DFT results

Q: What does r²SCAN give for the Ni₃Sn (100) surface (space group Pmmn) (8.6-Å-thick slab) (remark: doubtful)?
A: The density of states within about 0.2 eV of the Fermi level is 0.972 states/eV per atom.